Formula; Symmetry; System; Functional; Remark; Result
cubic Pd; Fm3̄m; I–vacancy complex, iodine with 12 Pd in its first coordination shell; r2SCAN meta-GGA; run without spin, though r2SCAN would give the crystal moments; "partial charge on iodine from Bader analysis 0.28 e; volume of the I atom's Bader basin 18.7 Å^3"
bare Ir(111) substrate; -; ordered monolayer of the phosphonic acid C6H7O3P (R-PO(OH)2 → RPO3* + H2, R = phenyl), grafting density 3.93 molecules/nm², 2 per simulation cell; optB88-vdW on rev-vdW-DF2 geometries; "this kind of calculation missed its lab check; such changes were mostly too negative; noisy by about 0.05 eV"; ΔWF upon coating -1.83 eV